Computed values

DFT-r2SCAN gives AcGaRuO₆ (P3̄1c) a theoretical least direct gap of 0.34 eV and a theoretical band gap with spin-orbit coupling of 0.32 eV.
r2SCAN+rVV10 gives CH7CuN9 (C2/c) a theoretical least direct gap of 1.23 eV.
GW (G0W0 from r2SCAN) gives Ca₃BN₃ (P4/mmm) a theoretical least direct gap of 1.73 eV, a quasiparticle weight at valence top of 0.74 and a quasiparticle weight at conduction bottom of 0.81.
DFT-HSE06 predicts that C₂₃H₃₂N₄ (P1) has a theoretical least direct gap of 3.27 eV and a theoretical band gap with spin-orbit coupling of 3.24 eV.
DFT-HSE06 gives ThAs8O18 (C2/c) a theoretical least direct gap of 5.57 eV, a theoretical band gap with spin-orbit coupling of 5.49 eV and a theoretical least direct gap with spin-orbit coupling of 5.57 eV.
DFT-HSE06 gives ScV(PO₄)₂ (C2/m) a theoretical least direct gap of 3.47 eV.
r2SCAN+rVV10 gives Sr2AuP (Fm-3m) a theoretical least direct gap of 1.25 eV and a theoretical band gap with spin-orbit coupling of 0.74 eV.
r2SCAN+rVV10 gives C₁₄H₁₄Br₂O₂Se (P1̄) a theoretical least direct gap of 2.32 eV.
DFT-HSE06 gives KNiIrF6 (Imma) a theoretical least direct gap of 3.99 eV and a theoretical band gap with spin-orbit coupling of 3.78 eV.
DFT-HSE06 gives NaCr(SO₄)₂ (P3̄) a theoretical least direct gap of 5.08 eV.
DFT-HSE06 predicts that Tl2ReBr2Cl4 (I4/mmm) has a theoretical least direct gap of 2.90 eV.
DFT-HSE06 gives AgPb₂PuO₆ (R3) a theoretical least direct gap of 2.34 eV.
DFT-HSE06 gives CsTl₅Br₆ (C2/m) a theoretical least direct gap of 3.34 eV, a theoretical band gap with spin-orbit coupling of 3.04 eV and a theoretical least direct gap with spin-orbit coupling of 3.07 eV.
DFT-r2SCAN gives CuSbOSe (Pmc21) a theoretical least direct gap of 0.68 eV and a theoretical band gap with spin-orbit coupling of 0.66 eV.
DFT-HSE06 gives GdHS (P6₃/mmc) a theoretical least direct gap of 2.86 eV.
DFT-HSE06 gives MgCr₃(SO₄)₆ (P1) a theoretical least direct gap of 1.09 eV.
DFT-HSE06 predicts that Na2Au2ThTe4 (C2/m) has a theoretical least direct gap of 0.53 eV, a theoretical band gap with spin-orbit coupling of 0.47 eV and a theoretical least direct gap with spin-orbit coupling of 0.47 eV.
DFT-HSE06 predicts that Ba₃Fe₂TiO₈ (Ama2) has a theoretical least direct gap of 3.12 eV.
DFT-HSE06 gives KZr(HPO₄)(PO₄) (P2/c) a theoretical least direct gap of 6.19 eV and a theoretical band gap with spin-orbit coupling of 6.18 eV.
DFT-HSE06 predicts that K₂VCl₄F₂ (C2/m) has a theoretical least direct gap of 3.02 eV.
DFT-HSE06 gives Sr2ScAsO6 (Fm-3m) a theoretical least direct gap of 5.33 eV and a theoretical band gap with spin-orbit coupling of 5.25 eV.
r2SCAN+rVV10 predicts that Rb₃SrMg₂Cl₉ (P3̄m1) has a theoretical least direct gap of 5.74 eV.
DFT-HSE06 gives Cs2RbCd2F7 (I4/mmm) a theoretical least direct gap of 6.83 eV and a theoretical band gap with spin-orbit coupling of 5.70 eV.
GW (G0W0 from r2SCAN) gives K4BeP2 (R-3m) a theoretical least direct gap of 2.52 eV, a quasiparticle weight at valence top of 0.74 and a quasiparticle weight at conduction bottom of 0.80.
DFT-HSE06 gives K₂LiGeBr₅ (Cmc2₁) a theoretical least direct gap of 3.44 eV and a theoretical band gap with spin-orbit coupling of 3.18 eV.
DFT-HSE06 gives C₁₄H₁₀N₄O₆ (P2₁/c) a theoretical least direct gap of 2.95 eV and a theoretical band gap with spin-orbit coupling of 2.80 eV.
DFT-HSE06 predicts that Na3PtSc3O8 (R-3m) has a theoretical least direct gap of 3.81 eV, a theoretical band gap with spin-orbit coupling of 3.73 eV and a theoretical least direct gap with spin-orbit coupling of 3.73 eV.
GW (G0W0 from HSE06) gives beta-SnS (Cmcm) a theoretical least direct gap of 1.23 eV, a quasiparticle weight at valence top of 0.79, a quasiparticle weight at conduction bottom of 0.80, a theoretical band gap with spin-orbit coupling of 0.75 eV and a theoretical least direct gap with spin-orbit coupling of 1.19 eV. In the lab, SnS (orthorhombic, Pnma) shows a smallest direct gap of 1.3 eV (bulk). In the lab, SnS (α, herzenbergite) shows a band gap of 1.1 eV (bulk).
DFT-HSE06 predicts that K₂PuO₃ (C2/m) has a theoretical least direct gap of 2.88 eV.
DFT-HSE06 predicts that LiVP2Se6 (C2) has a theoretical least direct gap of 1.56 eV.
DFT-r2SCAN predicts that CsPtH2F8 (P-1) has a theoretical least direct gap of 0.28 eV and a theoretical band gap with spin-orbit coupling of 0.35 eV.
DFT-HSE06 gives Rb2BaNpS4 (P2/m) a theoretical least direct gap of 2.43 eV.